Calculated properties

Task: estimate the r²SCAN+rVV10//rev-vdW-DF2 result for adsorbed CH3CH on Si-terminated C54-TiSi2(111) (remark: the same calculation in rev-vdW-DF2 missed its lab check).
Answer: formation energy referenced to gas-phase CH4 and H2 1.68 eV

Q: What does rev-vdW-DF2 give for atomic H coadsorbed with 13.6 preadsorbed F atoms per nm² on Ir(111) (surface cell area 1.03 nm²) (remark: this method missed its lab check on clean surfaces)?
A: The E_f [reference species: H2(g)] is -0.45 eV and the adsorption energy difference from the bare surface (positive if weaker) is 0.05 eV.

Q: What does HSE06 give for the +2 charge state of the peroxide created when holes self-trap in amorphous 4:2:3 In-Ga-Zn oxide (on atoms within a few Å of an O site at the VBM, initially bonded to Ga (1.83 Å), Zn (1.89 Å) and Zn (1.92 Å), EF at the CBM, relative to the pristine film) (remark: a learned potential made the glass; not checked against measurements, and a related check on crystals missed; one site in one model)?
A: The formation energy of the defect in the +2 charge state is 2.77 eV.

Q: What does rev-vdW-DF2 give for CHCHC(ads) on I-precovered Rh(111) with an I areal density of 3.0 × 10^14 cm⁻² (surface cell area 1.01 nm²) (remark: this method missed its lab check on clean surfaces)?
A: The formation energy referenced to gas-phase CH4 and H2 is 3.26 eV and the adsorption energy difference from the bare surface (positive if weaker) is 0.15 eV.

Task: estimate the r²SCAN+rVV10//rev-vdW-DF2 result for Ti(HCl)Cp(NH)Cl adsorbed on N/Ti-terminated TiN(100) (remark: the same calculation in rev-vdW-DF2 missed its lab check; some starts fell apart, so it may be short-lived).
Answer: formation energy referenced to solid Ti and gas-phase CH4, HCl, NH3 and H2 3.98 eV

Task: estimate the r²SCAN+rVV10//rev-vdW-DF2 result for Mo(cyclo[C(CHCH3)CHCHCHCH])(EtCp) adsorbed on Mo(110) (remark: the same calculation in rev-vdW-DF2 missed its lab check).
Answer: E_form (ref. Mo(s), CH4(g), H2(g)) 11.75 eV

Q: What does HSE06 (relaxed in HSE06) give for F on O's site in amorphous In-Ga-Zn oxide (In:Ga:Zn = 1:3:6) (at an O site originally bonded to Zn at 1.93 Å, Zn at 1.98 Å, Zn at 2.00 Å, Zn at 2.11 Å, Fermi level at the conduction band minimum, against ½F2 and ½O2) (remark: a learned potential made the glass; not checked against measurements; one site in one model)?
A: The formation energy of the defect in the +1 charge state is -0.58 eV and the formation energy of the defect in the -1 charge state is 0.49 eV.

Task: estimate the r²SCAN+rVV10//rev-vdW-DF2 result for atomic H coadsorbed with 7.9 preadsorbed O atoms per nm² on Ru(0001) (surface cell area 1.02 nm²) (remark: the same calculation in rev-vdW-DF2 missed its lab check on clean surfaces).
Answer: E_f [reference species: H2(g)] -0.29 eV and adsorption energy difference from the bare surface (positive if weaker) 0.44 eV

Q: What does r²SCAN+rVV10//rev-vdW-DF2 give for AlH2(N(CH3)3)* on Al-terminated Al3Ti(110) (remark: the same calculation in rev-vdW-DF2 missed its lab check)?
A: The formation energy w.r.t. Al(s) + CH4(g) + NH3(g) + H2(g) is 1.25 eV.

Task: estimate the rev-vdW-DF2 result for CHCHCHCCH/Cu(111) (remark: this method missed its lab check).
Answer: formation energy referenced to gas-phase CH4 and H2 7.35 eV

Q: What does RPBE//rev-vdW-DF2 give for OSiO adsorbed on Si-terminated MnP-type RhSi(011) (axes b < a < c) (remark: the same calculation in rev-vdW-DF2 missed its lab check)?
A: The ΔE_form with H2O, SiH4 and H2 gases as the energy reference is -1.84 eV.

Q: What does rev-vdW-DF2 give for CCC adsorbed on the Si-terminated (112) surface of tetragonal MoSi2 (remark: this method missed its lab check; the surface itself rearranges)?
A: The formation energy referenced to gas-phase CH4 and H2 is 5.19 eV.